Simulation summary

Formula & Space group & System & Theory & Result \\
\hline
TiTa3S6 & P6322 & - & r²SCAN+rVV10 & maximum on-site magnetic moment 0.89 μ_B; absolute spin polarisation at the Fermi level 94 %; FM stabilisation energy against the most favourable competing order 6 meV per magnetic atom \\
Ag1 Na1 O4 Sc2 & P2/m & - & r²SCAN+rVV10 & calculated density 4.94 g/cm³; formation energy ΔE$_{cp}$ relative to the most competing phases 62 meV per atom; atomization energy per atom 5.79 eV/atom \\
Cl5 Tl3 Zn1 & I4/mcm & (111) face & r²SCAN+rVV10 & E$_{surf}$ 0.29 J m-2 \\
Li3 Nb6 O11 & P$\bar{3}$m1 & - & r²SCAN & calculated density 5.38 g/cm³; formation energy ΔE$_{cp}$ relative to the most competing phases 121 meV per atom; atomization energy per atom 6.24 eV/atom; DOS at E$_{F}$ 0.04 per eV per atom \\